First-principles data

crystal  symmetry  case  theory  remark  result
B$_4$GaN$_5$  R3m, no. 160  -1% (10$\bar{1}$0) biaxial strain  PET-OMat-S (machine-learned potential)  -  energy relative to the unstrained structure 3.310 meV/atom; avg. in-plane stress (+ = tension) -7.829 GPa
BGaP$_2$  P3m1, no. 156  under uniaxial strain of -2% in the [0001] direction  HSE06@PBE  -  calculated band gap E$_g$ 1.17 eV
ordered ZrS$_{0.5}$SeTe$_{0.5}$  -  isolated sheet, +1% in-plane biaxial strain  WC  -  E$_{vac}$ − E$_F$ 5.10 eV
gallium nitride (GaN)  -  +1.5% equibiaxial strain in (0001), other strain components zero  PET-OMat-S (machine-learned potential)  -  energy relative to the unstrained structure 7.254 meV/atom; avg. in-plane stress (+ = tension) 6.285 GPa
Al$_2$Ga$_2$N$_3$P  Pmm2, no. 25  -  MACE-MPA-0 (machine-learned potential)  -  bulk modulus K 131 GPa
ordered Sr$_3$Si$_{0.5}$Ge$_{0.5}$O  Pmma, no. 51  -  GGA-PBE  doubtful: the gap is so narrow that the bands may be inverted  harmonic mean of the directional hole effective masses 0.096 mₑ
ordered MoAs$_{0.5}$P$_{0.5}$  P$\bar{6}$m2, no. 187  -  MACE-MPA-0 (machine-learned potential)  -  formation enthalpy -0.45 eV per atom
ordered Cd$_{0.5}$Zn$_{0.5}$S  P3m1, no. 156  -  PBEsol+D3  -  harmonic mean of the directional hole effective masses 0.394 mₑ; isotropic shear modulus μ (Hill approximation) 23.34 GPa; aggregate Young's modulus Y (VRH) 63.62 GPa; elastic stiffness c11 105.7 GPa; elastic stiffness c12 61.87 GPa